First-principles data

| Formula | Symmetry | Case | observed | Method | Calculated minimum vertical band gap [eV] |
|---|---|---|---|---|---|
| GeSi3C4 | P3m1 | -0.5% biaxial strain in the (0001) plane | - | DFT (PBEsol) | 3.205 |
| ordered Zr0.25Ti0.75O2 | P2 | - | - | HSE03 | 4.117 |
| Zr3Ge3Si6N16 | P1 | - | - | SCAN | 3.219 |
| 8H-zinc sulphide | P63mc | +2.4% biaxial strain in the (0001) plane, other dimensions held | unstrained ZnS (8H, P63mc): band gap = 3.83 eV | r2SCAN meta-GGA | 2.454 |
| sodium yttrium gold chloride (Na2YAuCl6) | Fm-3m | at 2 GPa | - | HSE06 hybrid DFT | 3.674 |
| zirconium orthosilicate (ZrSiO4) | P-4m2 | - | - | HSE06 hybrid DFT | 3.947 |
| lanthanum lutetium aluminum oxide (La2LuAlO6) | P-6m2 | - | - | PBEsol0 | 5.729 |
| InScAsCl | R3m | at 8 GPa | - | r2SCAN+rVV10 | 1.070 |
| ordered Mg0.5Cd0.5Se | P3m1 | - | - | HSE06 hybrid DFT | 2.266 |
| ordered SnS0.5Se0.5 | Amm2 | - | - | DFT-LDA | 0.378 |
| ordered Sn0.125Si0.875 | R3m | +2% biaxial strain in the (0001) plane, other dimensions held | - | DFT (PBE) | 0.212 |
| TaNbO5 | Pm | +1% uniaxial strain along [100] | - | LAK | 3.095 |
| BaSr2MgGe2O8 | P-3m1 | - | - | GLLB-SC | 6.818 |
| titanium orthosilicate (TiSiO4) | C2 | +2% biaxial strain in the (001) plane, other dimensions held | - | HSE06+D3(BJ)-ATM | 5.408 |
| InAlO3 | R3 | - | - | DFT (PBE) | 2.642 |
| PdPtSe2S2 | - | sheet, +1.5% uniaxial strain along a shortest lattice vector | - | SCAN | 1.650 |